DFT results

Q: What does PBE give for nickel monoaluminide in R-3m, no. 166?
A: The DOS within ~0.2 eV of E_F is 0.405 states/eV per atom, the Fermi-surface average of v_F is 6.278 10⁵ m/s and the total-energy difference E − E_P213 is 217.9 meV/atom.

Q: What does PBEsol give for Li9P2N in R-3m, no. 166?
A: The lattice parameter a is 7.134 Å, the lattice parameter c is 13.29 Å, the crystal density is 1.177 g cm⁻³, the ⟨d_NN⟩ is 2.183 Å, the min. Li–1NN distance is 1.901 Å and the maximum first-shell Li–neighbour separation r_max is 2.660 Å.

Task: estimate the PBE+D3(BJ) result for CdSnO2 in P4mm, no. 99 (external pressure of 1.5 GPa).
Answer: volume strain ε_V -4.541 %

Task: estimate the PBEsol result for ferroelectric LiNbO3 in R3c (remark: doubtful).
Answer: electron effective mass m* 1.46 m_0

Q: What does r²SCAN give for KScAg4O4 in I-4m2 (at 5 GPa)?
A: The lattice parameter a is 5.303 Å, the lattice parameter c is 10.31 Å, the crystal density is 6.640 g cm⁻³, the ⟨d_NN⟩ is 2.086 Å, the min. Ag–1NN distance is 2.079 Å and the maximum first-shell Ag–neighbour separation r_max is 2.148 Å.

Q: What does MACE-MPA-0+D3(BJ) (machine-learned potential) give for Al6Se5S in Cm, no. 8?
A: The atomic volume is 24.3 Å3/atom.

Task: estimate the HSE06@PBE result for LiHTaNbO6 in R3, no. 146.
Answer: calculated direct band gap 5.168 eV

Task: estimate the PBE0 result for ZrPtS4 in P2/m.
Answer: calculated energy gap 1.94 eV

Task: estimate the PBEsol result for Hf2Ti3N5 in Immm (+3% biaxial strain in the (010) plane, other dimensions held).
Answer: ⟨d_NN⟩ 2.167 Å, min. Hf–1NN distance 2.175 Å and maximum first-shell Hf–neighbour separation r_max 2.297 Å

Q: What does r²SCAN give for ZnHg2Te3 in C2, no. 5 ((100) in-plane biaxial strain of -1%)?
A: The calculated direct band gap is 1.204 eV.

Task: estimate the PBE result for Co5Rh2Ru2Ta3 in Pmm2, no. 25 ((001) in-plane biaxial strain of +1.5%).
Answer: lattice parameter a 3.820 Å, lattice parameter b 3.827 Å, lattice parameter c 11.07 Å, crystal density 12.78 g cm⁻³, ⟨d_NN⟩ 2.644 Å and min. Rh–1NN distance 2.645 Å

Task: estimate the HSE06 result for SiGe in P21/m (+1% biaxial strain in the (001) plane).
Answer: calculated direct band gap 1.255 eV

Q: What does LDA give for Al3GaSc2N6 in P3m1, no. 156?
A: The hole effective mass (harmonic mean over directions) is 0.688 m_0, the isotropic shear modulus μ (Hill approximation) is 168.4 GPa, the VRH Young's modulus is 413.0 GPa, the C11 is 513.4 GPa and the C12 is 139.0 GPa.

Task: estimate the r2SCAN+rVV10 result for a sheet of Sc2Ge2Se5.
Answer: ionization potential (IP) 5.78 eV

Task: estimate the PBE result for MgAuCa6 in C2/m, no. 12 (lattice fixed to that of Ca6AuAl).
Answer: ⟨d_NN⟩ 3.161 Å and average distance from the Mg site to its 10 nearest neighbors 3.499 Å

Task: estimate the HSE06@PBE result for HgCd2S2Se in P3m1, no. 156.
Answer: calculated energy gap 0.91 eV

Q: What does PBE give for Ga2AlSbAs2 in P3m1 (-1% uniaxial strain along [11-20])?
A: The atomic volume is 25.7 Å3/atom.

Task: estimate the PET-MAD-S 1.6 (machine-learned potential) result for Mo2NbSc in P2/m, no. 10.
Answer: isotropic shear modulus μ (Hill approximation) 63.46 GPa, VRH Young's modulus 167.4 GPa, Hill-averaged Poisson ratio 0.319, speed of sound (longitudinal, polycrystalline) 5.497 km/s, isotropic aggregate V_S 2.836 km/s and θ_D from elastic constants 365.2 K

Task: estimate the PBE+D3(BJ) result for AlB5P6 in P-62m, no. 189.
Answer: lattice parameter a 5.764 Å, lattice parameter c 6.786 Å, crystal density 2.269 g cm⁻³, ⟨d_NN⟩ 1.895 Å, min. P–1NN distance 1.809 Å and maximum first-shell P–neighbour separation r_max 1.924 Å

Q: What does HSE06@PBE give for Ga2In3N5 in Cm, no. 8?
A: The calculated energy gap is 1.12 eV.

Task: estimate the r²SCAN result for CoBe2O3F in R-3c, no. 167.
Answer: magnetic moment per atom 0.57 μB per atom

Q: What does RPBE give for Ca3SiSe in P3m1, no. 156 (remark: doubtful: it includes the strain energy of another functional's geometry)?
A: The enthalpy of formation is -0.77 eV/atom.

Q: What does r²SCAN give for InYN2 in P4/mmm, no. 123 ((001) in-plane biaxial strain of -2%)?
A: The atomic volume is 13.4 Å3/atom.

Task: estimate the LDA (VWN)+U result for NiCdCl4 in C2/m, no. 12.
Answer: magnetic moment per atom 0.33 μB per atom